DFT results

formula, space group, case, theory, remark, isotropic ⁷³Ge hyperfine coupling a [MHz], axial ⁷³Ge hyperfine coupling b (A∥ = a + 2b) [MHz]
zinc-blende SiGe, F-43m, "interstitial Fe, an ordered alloy, charge +1, spin 3/2, about C3v symmetry, nucleus: Ge with 4 Si at 2.40 to 2.47 Å and 1 Fe at 2.78 Å, 2.78 Å from the atom with the most spin, mean of 3 alike", PBEsol on HSE06 geometries, the isotropic part lacks core polarization, -2.76, -0.39
Ge-I, -, "vacancy complexed with F at an interstitial site (Vac_Ge–F_i), at the measured lattice, charge -2, spin 1/2, about C1 symmetry, nucleus: Ge with 4 Ge at 2.45 to 2.46 Å, 2.46 Å from the atom with the most spin", DD-PBE0 on HSE06 geometries, probably depends on the cell's size; sensitive to the k-mesh; the isotropic part lacks core polarization, -11.1, -1.65
rutile GeO2, P42/mnm, "vacancy of Ge next to interstitial H, charge -2, spin 1/2, about Cs symmetry, nucleus: Ge with 6 O at 1.86 to 1.92 Å, 1.92 Å from the atom with the most spin", r2SCAN on HSE06 geometries, the isotropic part lacks core polarization, 10.6, 0.29